First-principles data

r²SCAN+rVV10 gives trigonal Sb2Te (0001)/rhombohedral Bi3Se4 (0001) a work of separation of 0.40 J m⁻², a minimum interfacial distance of 3.48 Å and a contact potential difference Φ(Sb2Te) − Φ(Bi3Se4) of -0.38 eV.

HSE06 + SOC predicts that the gallium phosphide/In0.125Al0.5625Ga0.3125P interface grown on GaP(001) has a conduction-band offset (In0.125Al0.5625Ga0.3125P minus GaP) of -0.354 eV, a valence-band offset (GaP minus In0.125Al0.5625Ga0.3125P) of 0.247 eV, a calculated band gap E_g of GaP of 2.218 eV and a calculated band gap E_g of In0.125Al0.5625Ga0.3125P of 2.111 eV.

a dielectric-dependent hybrid + SOC predicts that the Ca0.5Pb0.5Hf0.25Ti0.75O3/yttrium scandate interface grown on SrTiO3(001) has a valence-band offset (Ca0.5Pb0.5Hf0.25Ti0.75O3 minus YScO3) of 1.358 eV, a calculated band gap E_g of Ca0.5Pb0.5Hf0.25Ti0.75O3 of 2.361 eV and a calculated band gap E_g of YScO3 of 6.835 eV.

r²SCAN+rVV10 gives hexagonal PtSb (10-11)/monoclinic zirconium trisulfide (001) a minimum interfacial distance of 2.30 Å and an interface dipole barrier of 0.17 eV.

a dielectric-dependent hybrid + SOC gives the BaZr0.75Hf0.25O3/Sr0.5Pb0.5HfO3 interface grown on BaZr0.75Hf0.25O3(001) (remark: this method failed a lab check: barrier for electrons) a conduction-band offset (Sr0.5Pb0.5HfO3 minus BaZr0.75Hf0.25O3) of 0.073 eV.

r2SCAN predicts that Zr dopant on the interfacial Pt site of the PtSi(001)/Si(001) contact (0.84×10¹⁴ cm⁻²) (remark: an idealized interface; this method failed its lab check) has an interfacial segregation energy relative to bulk PtSi of -1.61 eV.

r²SCAN+rVV10 gives rhombohedral RbTbS2 (10-14)/cubic indium phosphide (110) a work of separation of 0.63 J m⁻², a minimum interfacial distance of 2.63 Å and an interface dipole barrier of -1.35 eV.

r²SCAN+rVV10 gives orthorhombic KAs (001)/tetragonal Ga2AsP (100) [zincblende (110)] a work of separation of 0.32 J m⁻², a minimum interfacial distance of 3.16 Å and an interface dipole barrier of -2.11 eV.

r2SCAN gives a Ni2Ga3 contact to zinc oxide (000-1) an energy per unit interface area of 1.38 J m⁻².

r²SCAN+rVV10 predicts that a stack of two CaCl2O4 monolayers has a work of separation of 0.332 J m⁻², a shear stiffness K_s of 38.9 GPa/nm and an interlayer distance between facing atomic planes of 1.850 Å.

r2SCAN gives a dysprosium contact to Ga2AsP (110) an energy per unit interface area of -2.95 J m⁻².

r²SCAN+rVV10 gives tetragonal tin dioxide (110)/orthorhombic Ag2GeS3 (100) a work of separation of 0.43 J m⁻², a minimum interfacial distance of 2.42 Å and an interface dipole barrier of 0.33 eV.

r²SCAN+rVV10 predicts that tetragonal zirconium trialuminide (001)/cubic copper (100) has a work of separation of 3.31 J m⁻², a minimum interfacial distance of 2.41 Å and a contact potential difference Φ(ZrAl3) − Φ(Cu) of -0.37 eV.

r²SCAN+rVV10 predicts that orthorhombic barium magnesium fluoride (010)/hexagonal tungsten disulfide (0001) has a work of separation of 0.31 J m⁻², a minimum interfacial distance of 2.95 Å and an interface dipole barrier of -0.21 eV.

r²SCAN+rVV10 with HSE06 band edges gives a cubic HfW2 (110) contact on orthorhombic BaSiN2 (010) (remark: this method failed a lab check: a barrier's change between two metals on one substrate) a Schottky barrier to the conduction band of 0.91 eV and a Schottky barrier to the valence band of 3.23 eV.

r²SCAN+rVV10 with dielectric-dependent hybrid r²SCAN band edges predicts that cubic beryllium telluride (110) deposited on tetragonal cadmium tin phosphide (110), fit 4 (remark: this method missed its lab check) has a valence-band offset (BeTe minus CdSnP2) of -0.24 eV and a conduction-band offset (BeTe minus CdSnP2) of 1.20 eV.

r²SCAN+rVV10 gives cubic protactinium nitride (110)/cubic cadmium sulfide (110) (remark: this method failed a lab check: work of separation) a work of separation of 1.68 J m⁻².

r²SCAN+rVV10 predicts that tetragonal magnesium fluoride (100)/tungsten disulfide monolayer (remark: this method missed its lab check) has a film material's bulk k-value (static, out-of-plane) of 5.29 and a bulk electronic dielectric constant of the film material normal to the interface of 1.96.

r²SCAN with hybrid band edges predicts that amorphous Hf0.6Ga0.4O1.1N0.47 in contact with 4H-SiC (remark: a learned potential made the glass) has a valence band offset (barrier for holes) of 0.991 eV.

r²SCAN+rVV10 gives Im-3m Mo(110) on P-3m1 HfS2(0001) (remark: this method failed a lab check: work of separation) a work of separation of 1.66 J m⁻².

r²SCAN+rVV10 with HSE06 band edges gives orthorhombic SrCaGe (001) deposited on tetragonal lanthanum oxytelluride (101) a valence-band offset (SrCaGe minus La2O2Te) of 1.73 eV and a conduction-band offset (SrCaGe minus La2O2Te) of -0.03 eV.

r²SCAN+rVV10 predicts that F-43m AlP(110) on P4mm PbTiO3(100) has a work of separation of 1.25 J m⁻², a minimum interfacial distance of 1.80 Å and an interface dipole barrier of 1.38 eV.

r²SCAN+rVV10 with HSE06 band edges gives orthorhombic bismuth tantalate (010) deposited on cubic cobalt aluminate (111) a valence-band offset (BiTaO4 minus CoAl2O4) of -0.96 eV and a conduction-band offset (BiTaO4 minus CoAl2O4) of -1.84 eV.

r2SCAN gives a dinickel germanide contact to silicon (001) an energy per unit interface area of 0.50 J m⁻².